Formula	Case	Theory	Remark	Result
thermal ALD of NiSi on Ni/Si-terminated NiSi(111) from Ni(iPr-dad)2, then SiH3Cl	doses: 10 Pa for 2 s then 100 Pa for 10 s, with 5 s purges, iPr-dad: 1,4-diisopropyl-1,4-diazabutadiene	a mean-field microkinetic model on rev-vdW-DF2 (worse than guessing on published processes)	this model missed its lab check; growth from the precursor alone may be false; the model has no sink for the precursor's carbon, so any that stays limits growth; no growth of NiSi, with solid C favoured; that may be false, as this functional puts deposition too far uphill; not yet steady	net number of Ni atoms deposited per unit area per cycle at 200 °C 0.00 atoms/nm²; net number of Si atoms deposited per unit area per cycle at 200 °C 0.00 atoms/nm²
thermal ALD of Ni2Si on Ni-terminated δ-Ni2Si(100) (axes b < a < c) from Ni(EtCp)2, then SiH4, then H2	doses: 10 Pa for 2 s then 100 Pa for 10 s then 100 Pa for 10 s, with 5 s purges	a mean-field microkinetic model on rev-vdW-DF2 (worse than guessing on published processes)	this model missed its lab check; growth from the precursor alone may be false; the model has no sink for the precursor's carbon, so any that stays limits growth; saturation is unsure, as dense layers rebuild the surface; by-products leave only because the model's crowding weakens their binding; unlimited, CVD-like growth from an endless supply of gas, off the film's composition, with solid C favoured; may be a numerical spike	net number of Ni atoms deposited per unit area per cycle at 300 °C 0.46 atoms/nm²; net number of Si atoms deposited per unit area per cycle at 300 °C 0.93 atoms/nm²